[HSE06 hybrid DFT] h-boron nitride (space group P63/mmc), missing B atom complexed with B-site C, at the measured lattice, charge -1, spin 1/2, about Cs symmetry, nucleus: B with 3 N at 1.39 to 1.50 Å, 1.39 Å from the atom with the most spin: ¹¹B quadrupolar coupling constant C_Q = 3.25 MHz, EFG asymmetry parameter η = 0.49, ∫(ρ↑ − ρ↓) dV over the atom's Voronoi cell = 0.009 electrons, spin-up minus spin-down s occupation in the atom's PAW sphere = 0.001 electrons, site-projected net spin of p character (PAW sphere) = 0.002 electrons
[HSE06 hybrid DFT] gallium arsenide, missing As atom complexed with Ga-site B, charge 0, spin 1/2, about Cs symmetry, nucleus: B with 3 As at 2.06 to 2.07 Å, part of the defect and with the most spin (remark: this charge is never the stable one): ¹¹B quadrupolar coupling constant C_Q = 0.26 MHz, EFG asymmetry parameter η = 0.08, ∫(ρ↑ − ρ↓) dV over the atom's Voronoi cell = 0.612 electrons, spin-up minus spin-down s occupation in the atom's PAW sphere = 0.035 electrons, site-projected net spin of p character (PAW sphere) = 0.250 electrons
[DD-PBE0 on HSE06 geometries] 3C-silicon carbide, missing Si atom complexed with Si-site B, 3C polytype, charge -1, spin 1, about Cs symmetry, nucleus: B with 4 C at 1.66 to 1.79 Å, part of the defect, 4.96 Å from the atom with the most spin (remark: the ground state is unsure; may be spin-contaminated; the sign means little, as η is near 1): ¹¹B quadrupolar coupling constant C_Q = -0.55 MHz